Formula	Symmetry	System	Method	Remark	Result
amorphous silicon oxycarbide with 9% C and no H (modelled as Si42C10O64)	-	reaction Si-O + HBr → Si-Br + H-O of one molecule with one Si-O bond, at one 1.65 Å bond picked for a low transition state, with the attacked Si bonded to 3 O and 1 C, and the leaving O to 2 Si at an angle of 92° to the bond	r²SCAN on r²SCAN+rVV10 geometries	not checked against measurements; the glass is a bond-switching model	pre-reactive complex energy relative to the separated reactants (free molecule and empty glass) -0.25 eV
zinc-blende CdTe	F-43m	interstitial Zn	DD-RSH-CAM	-	distance between Zn and its nearest neighbor Te in the +2 charge state 2.74 Å; distance between Zn and its nearest neighbor Te in the +1 charge state 2.81 Å; distance between Zn and its nearest neighbor Cd in the 0 charge state 2.83 Å
aqueous equilibrium [Sc(H2O)7]³⁺ + Br⁻ ⇌ [ScBr(H2O)5]²⁺ + 2 H2O	-	-	PBE0-D3(BJ)/SMD//B3LYP-D4 with 12 explicit outer waters	the same calculation in ωB97M-V/SMD missed its lab check; the method's mean absolute error on like measurements is 3.3 log units; a species may have a lower form	log10 of the association constant at 25 °C 3.1
amorphous In-Ga-Zn oxide (In:Ga:Zn = 2:3:1)	-	Ga atom (bonded to 4 O; 3.85 Å from the defect) at an O vacancy (charge 0; the missing O was bonded to 2 In, 1 Ga and 1 Zn; nearest metals In at 1.9 Å, Ga at 2.2 Å, Zn at 2.4 Å, In at 2.8 Å and Ga at 3.5 Å)	HSE06 on r²SCAN geometries	such values missed their lab check; a learned potential made the glass	C_Q(⁷¹Ga) -16.5 MHz
Ge dangling bond (backed by three Si) with added Cl near the interface of SiO2 on relaxed Si0.75Ge0.25(001)	-	at a depth of 0.6 Å in the Si0.75Ge0.25 from interface 2	HISS	one site in one model; shallow levels aren't counted; a lower structure may be missing	stable charge state q for EF anywhere in the Si0.75Ge0.25 band gap 0.00 e
amorphous InGaO_x (In/Ga = 3/1)	-	O atom (bonded to 1 In and 2 Ga at 1.84 to 2.15 Å), sample 5, generated by quenching, no defect introduced	r2SCAN	such values missed their lab check; a learned potential made the glass	¹⁷O QCC (C_Q) 4.89 MHz; η (EFG) 0.77
fluorine-terminated bixbyite-type Y2O3(111) with a F surface density of 3.1 nm⁻²	-	reaction YI2* + F* + HI(g) → YI3* + HF(g) at a top Y atom (originally bonded to 3 O and 3 F), periodic surface cell, 1.94 nm² in area	ωB97M-V//r²SCAN+rVV10	not checked against measurements; a state may be metastable	ΔE_rxn for the ligand-uptake step 0.31 eV
F-43m AlSb with [Mg_Al] = 1.1×10²¹ cm⁻³ (6.25% of Al sites)	-	non-SOC calculation, ordered array of charge-neutral dopants, undoped r2SCAN+rVV10 cell parameters	r2SCAN	the same calculation in HSE06 missed its lab check	calculated energy gap change due to doping, between the band edges of host character -0.014 eV
amorphous InZnO_x (In/Zn = 1/2)	-	Zn atom (neighbours O at 1.99, 1.99, 1.99 and 2.07 Å; H at 1.78 Å; nearest metal Zn at 2.93 Å; 1.78 Å from the defect) at an O vacancy with one H 2.9 Å away (charge -1; as H on metal; the missing O was bonded to 1 In and 3 Zn; the metals nearest to the vacant site are Zn at 1.5 Å, Zn at 1.6 Å, Zn at 1.9 Å, In at 2.7 Å and In at 2.9 Å)	r2SCAN	such values missed their lab check; a learned potential made the glass; metals trap two of the electrons, and in HSE06 such forms are almost never as stable as charge +1	C_Q(⁶⁷Zn) -11.5 MHz; η (EFG) 0.82
zinc-blende GeSi	F-43m	Cd on Si's site, ordered model, charge -2, no free-carrier scattering, 1e20 defects/cm³	r²SCAN + T-matrix and Boltzmann transport	this method missed its lab check on dopants that give free carriers; the real, disordered material conducts heat much less well	kL (T = 200 K) 55.6 W/mK; kL (T = 400 K) 33.1 W/mK; kL (T = 600 K) 25.2 W/mK
one Mg atom on free-standing monolayer 1H-MoTe2 with two Te vacancies, one in each face and as close as they can be	-	-	HSE06+rVV10 on r²SCAN+rVV10 geometries	the same calculation in r2SCAN+rVV10 missed its lab check; at its deepest site the atom has taken the place of one Mo, which it pushed off	Eb at the lowest-energy site, relative to the free atom (positive = bound) 2.23 eV; energy of the lowest-energy site referenced to the adatom on the pristine sheet -1.85 eV
Ga dangling bond (back-bonds to two As and one O) near Al2O3 on In0.5Ga0.5As(001) with a cation-terminated surface	-	0.5 Å into the In0.5Ga0.5As from interface 1, the upper cation-terminated (001) face of In0.5Ga0.5As against Al2O3, total charge 0, reaction: among the atoms of Ga-H + HCl, a step that breaks Cl-H and forms In-Cl, Al-O and H-H	HSE06	one path at one site in one model; a more direct path may be much lower; the H2 is bound to the site; an end point may not be fully relaxed; the products have a lower arrangement; not checked against measurements	back-reaction barrier, Eb,rev 0.10 eV
amorphous InZnO_x (In/Zn = 1/1)	-	Zn atom (bonded to 4 O; 3.57 Å from the defect) at an O vacancy with one H 3.6 Å away (charge -1; as H on metal; the missing O was bonded to 1 In and 3 Zn; the metals nearest to the vacant site are In at 2.0 Å, Zn at 2.1 Å, In at 2.4 Å, In at 2.6 Å and Zn at 3.1 Å)	r2SCAN	not checked against measurements; a learned potential made the glass; it may ionize in a larger cell; metals trap two of the electrons, and in HSE06 such forms are almost never as stable as charge +1; without the cell's charged background, about 0.2 eV higher per unit of positive charge; with the core hole its sign may differ	initial-state Zn 1s core-level binding energy shift relative to the Zn average in the defect-free film -0.06 eV; initial-state Zn 1s core-level binding energy shift relative to the same atom in the defect-free structure 0.08 eV
non-crystalline In–Ga–Zn oxide with [In]:[Ga]:[Zn] = 3:1:1	-	Ga atom (bonded to 6 O at 1.90 to 2.17 Å), sample 5, generated by quenching, no defect introduced	r2SCAN	such values missed their lab check; a learned potential made the glass	C_Q(⁷¹Ga) 7.2 MHz; η (EFG) 0.84
Mo_5 on clean Si(100)-p(2×2) with buckled dimers	-	most stable configuration found, no reaction with the surface	PBEsol	the same calculation in r2SCAN+rVV10 missed its lab check; an atom lies within the surface; the intact adatom is only metastable; rests on an intact structure that is metastable against reacting with the surface	binding energy per atom relative to isolated adatoms (positive = bound) 0.33 eV
zincblende Al0.67Sc0.33N with 4.17% of the anion sites occupied by P	-	zero pressure, one Al32Sc16P2N46 SQS	HSE06 on r²SCAN+rVV10 geometries	this method missed its lab check	calculated band-gap energy (counting any defect levels) 3.16 eV